Simulation summary

[DFT-HSE06] Cd5S3SeTe (Imm2, no. 44), (100) facet, 8.5 Å thick: ionisation energy = 5.78 eV
[WC] platinum disulfide (Fd-3m, no. 227), neutral point defect S_Pt, 24-site supercell, μ_S at the S-rich limit (remark: doubtful: it includes the strain energy of another functional's geometry): defect formation enthalpy ΔHf = 1.11 eV
[MACE-MPA-0 (machine-learned potential)] ZrCd (P4/nmm), neutral Cd-on-Zr antisite, 36-atom cell, Cd-rich: defect formation enthalpy ΔHf = 0.06 eV
[PET-OMat-S (machine-learned potential)] V12Cr2FeRu (I4/mmm, no. 139): θD from elastic constants = 390.9 K
[rVV10] HfZr2TiS8 (Pm, no. 6), 2D slab, N = 2 layers: electron band mass = 0.62 m₀
[DFT-r2SCAN] SrLa5Au6 (Cmmm, no. 65), (100) facet, 7.9 Å thick: mean nearest-neighbor separation = 3.130 Å, slab thickness between the outermost nuclei = 6.087 Å, minimum nearest-neighbour distance = 3.050 Å
[r2SCAN+rVV10] SrSc2Te4 (P21/m, no. 11), point defect Cl_Te (next to 3 Sc), site fraction 1/16 (remark: doubtful): net spin magnetic moment per cell = 0.111 μ_B, maximum local spin moment = 0.028 μ_B
[DFT-PBEsol] CaMg2S3 (P-3m1, no. 164): lowest zone-center optical phonon frequency (negative if imaginary) = 129.1 cm⁻¹
[PET-OMat-S (machine-learned potential)] Mg5Sn2 (Ibam), (110) surface, 13.1 Å film: surface energy per unit area = 0.47 J/m²
[r2SCAN+D3(BJ)] tellurium disulfide (C2, no. 5), 2D slab, thickness 1 layer: hole effective mass mh* harmonically averaged over directions = 1.130 m₀
[DFT-HSE06] V3AsN (Cmcm, no. 63), (110) facet, 5.9 Å thick: N(E) within ~0.2 eV of EF = 0.515 states/eV per atom
[DFT-PBEsol] Fe3Pt4PdNi4 (Pm), neutral C interstitial, 24-atom cell, from the pure elements: defect formation enthalpy ΔHf = 1.00 eV
[DFT-PBEsol] A15 Ta3Au (Pm-3n), W substituting for Ta, 1 in 24: energy of substitution = 0.48 eV
[DFT-r2SCAN] NaScBi2O6 (R3, no. 146), point defect Te_Bi (site 1 of 2), doped with 25% tellurium (remark: doubtful): net spin magnetic moment per cell = 1 μ_B, maximum local spin moment = 0.151 μ_B
[DFT-r2SCAN] CaLaZnIn (F-43m, no. 216), (110) facet, 10.7 Å thick: surface energy per unit area = 0.80 J/m²
[DFT-r2SCAN] ScNi5Ga7 (Imm2): a-axis length = 4.987 Å, cell length b = 8.489 Å, unit cell dimension c = 8.252 Å
[WC] NiZn5 (Amm2, no. 38): N(E) within ~0.4 eV of EF = 0.313 states/eV per atom
[DFT-r2SCAN] Ti4Si3Ge (P2/m, no. 10): N(E) within ~0.4 eV of EF = 0.537 states/eV per atom
[HISS] AlB2N2P (I-4m2, no. 119), (100) facet, 7.4 Å thick: calculated min. direct gap = 2.053 eV
[PBEsol+DMFT] Cd2MnHgTe4 (Pmm2, no. 25): max. long-lived d moment (PM state) = 4.812 μ_B, largest instantaneous d-electron local moment = 4.833 μ_B
[DFT-HSE06] BaFeO6I (P312), neutral I interstitial, 27-atom cell (remark: not the ground state): calculated max. energy gap near EF = 1.616 eV, calculated gap between the highest occupied and lowest unoccupied levels = 0.721 eV, net spin magnetic moment per cell = 14 μ_B, maximum local spin moment = 4.095 μ_B
[r2SCAN+D3(BJ)] ZrSn2Se6 (P-3m1, no. 164), point defect Sb_Se (site 3 of 3), site fraction 1/24: energy of substitution = 1.78 eV
[DFT-r2SCAN] Ti2WPd3Ge3 (Amm2, no. 38), neutral point defect V_Ge (next to 6 Pd, 2 Ti and 1 W), 36-atom supercell: mean outward displacement of first-shell atoms from the defect site = -0.164 Å, maximum change in position of a host atom = 0.363 Å
[r2SCAN+D3(BJ)] WMo2Se6 (Cm), sheet, 1 layer: mean nearest-neighbor separation = 2.527 Å, thickness between the outermost atoms = 3.325 Å, a-axis length = 3.304 Å, cell length b = 17.17 Å